ZnGeSbP (space group I212121); mBEEF; average electron effective mass 0.05 m₀